| compound | space group | theory | result |
|---|---|---|---|
| Tl₂HgZrCl₆ (thallium mercury zirconium chloride) | R3 | r2SCAN + SOC | hole-band spin splitting 11 meV; spin-orbit-induced spin splitting in the conduction band 22 meV; CB spin-splitting coefficient α 0.19 eV Å |
| Dy₂Hf₂Mo₇O₂₈ (dysprosium hafnium molybdenum oxide) | C2/c | r2SCAN | 2p orbital population per O atom (occupied states) 4.7; occupied O 2p band center relative to the valence band maximum -2.28 eV |
| La-Ni-Cu compound La₆Ni₃Cu | P2₁/m | r2SCAN | 5d orbital population per La atom (occupied states) 2.3; occupied La 5d band centre relative to E_F -1.56 eV; 4f orbital population per La atom (occupied states) 0.2; occupied La 4f band centre relative to E_F -1.49 eV; 3d orbital population per Ni atom (occupied states) 8.8; occupied Ni 3d band centre relative to E_F -2.12 eV |
| TaIr2Zn | I4/mmm | r2SCAN | magnitude of the Zn quadrupole coupling constant 0.467 MHz; highest Zn NQR frequency 0.140 MHz |
| Sr₆Ca₂MnFe₇O₂₄ | Cmm2 | r2SCAN+U | mean atoms-in-molecules (AIM) charge on Sr 1.63 e; mean atoms-in-molecules (AIM) charge on Ca 1.65 e; mean atoms-in-molecules (AIM) charge on Mn 1.97 e; mean atoms-in-molecules (AIM) charge on Fe 1.97 e; mean atoms-in-molecules (AIM) charge on O -1.20 e |
| C9H20Br5N | I-4 | r2SCAN+rVV10 | NN C–H separation 1.09 Å; NN C–N separation 1.52 Å; NN C–Br separation 1.97 Å; NN H–Br separation 2.99 Å |
| MoMn2 | Fd-3m | r2SCAN | interband contribution to ε_2 at 3 eV 25; interband contribution to ε_2 at 5 eV 11 |
| Mg-Ti-Ta compound MgTiTa | P4/nmm | r2SCAN | width of the hyperbolic frequency range 0.00 eV; mean interband ε″ (800–2500 nm) 48 |
| CaVAsO₆ | P3̄1c | r2SCAN shifted to the HSE06 gap | direct absorption edge (α = 1 μm⁻¹) 3.40 eV; calculated absorption onset relative to the band gap 0.29 eV; direct absorption edge (α = 10 μm⁻¹) 3.62 eV; absorption coefficient at 589 nm from direct transitions 0.00 per μm; ideal solar conversion efficiency of a 0.5 micron thick PV cell without phonon-assisted absorption 1.8 % |
| Fr2RbYbF6 | Fm-3m | r2SCAN | density of states effective mass for electrons 23 m_e; effective conduction band density of states (300 K) 2.8e+21 cm^-3; gap to the next-higher conduction band in the same spin channel 3.37 eV; separation between the spin-up and spin-down conduction band minima 3.39 eV; density of states effective mass of holes 40 m_e; effective density of states in the valence band at room temperature 6.4e+21 cm^-3 |
| Rb3Ce2UTe6 | C2/m | r2SCAN+rVV10 | NN U–Te separation 3.19 Å; NN Ce–Te separation 3.22 Å; NN Rb–Te separation 3.64 Å |
| Tl2Pt2O7 | Fd-3m | r2SCAN | bulk modulus 199 GPa |